Calculated properties

According to r²SCAN, Ti5ZnAl3 (P63/mcm) has a net magnetic moment of 0.0 μB/atom.
According to r²SCAN, AcGaIO$_{6}$ (P312) has a net magnetic moment of 0.1 μB/atom.